Within DFT (LDA), CdZnS2 (cadmium zinc sulfide) (No. 156) (-1.5% biaxial strain in the (0001) plane) is found to have a calculated E_g of 1.17 eV.

Within r2SCAN+rVV10, Pt3NiCu8 intermetallic (No. 47) (-0.75% uniaxial strain along [100]) is found to have a calculated E_g of 0.00 eV.

Within RPBE+SOC, a 2D sheet of WMo2S6 (tungsten molybdenum sulfide) (+1.2% biaxial strain in its plane) is found to have an electron effective mass of 0.38 mₑ.

RuIrNi intermetallic (No. 156) was studied in PET-OMat-S (machine-learned potential), where its cell volume per atom equals 13.2 Å3/atom.

Within SevenNet-l3i5+D3(BJ) (machine-learned potential), HfSSe (No. 156) (+6.75% shear strain between [1-100] and [0001]) is found to have a lowest ω_opt(Γ) (< 0 if imaginary) of 112.5 cm⁻¹.

Within DFT-PBE, Al2AsP (No. 160) is found to have a calculated E_g of 1.38 eV.

wurtzite gallium nitride (+1.5% biaxial strain in the (11-20) plane) was studied in DFT-PBEsol, where its lowest ω_opt(Γ) (< 0 if imaginary) equals 135.5 cm⁻¹.

As measured, SrHfO3 (Pnma) has a formation enthalpy of -426.26 kcal/mol (298 K). Within DFT-PBE, strontium hafnate (SrHfO3) (No. 127) is found to have a formation energy of -3.55 eV per atom.

IrRh2Co3 intermetallic (No. 8) (+4.5% shear strain between [010] and [001]) was studied in DFT-PBEsol, where its calculated E_g equals 0.00 eV.

Within GFN1-xTB (tight binding), Ge3Si2Sn3 (No. 156) (remark: without LO-TO splitting) is found to have a highest phonon wavenumber at q = 0 (without LO–TO splitting) of 308 cm⁻¹.

Mg5S3Se2 (No. 160) was studied in DFT-PBE, where its cell volume per atom equals 24.5 Å3/atom.

Within DFT-PBEsol, C2Hf3N (No. 12) is found to have a density of states within about 0.4 eV of the Fermi energy of 0.191 states/eV per atom.

Ge3N8Si3 (No. 143) was studied in PET-OMAD-S (machine-learned potential), where its compression modulus equals 197 GPa.

cesium iodide (CsI) (No. 225) (+3% biaxial strain in the (001) plane, other dimensions held) was studied in DFT-PBE, where its ΔE vs. the undeformed cell equals 6.349 meV/atom and its mean in-plane normal stress in the tension-positive convention equals 0.521 GPa.

Within DFT-PBE, Fe3CoPtNi intermetallic (No. 156) is found to have a total magnetic moment per atom of 1.72 μB/atom.

Within PBE+U, Li4FeNi3O8 (R-3m) is found to have a maximum spin magnetic moment on a single atom of 4.050 μB.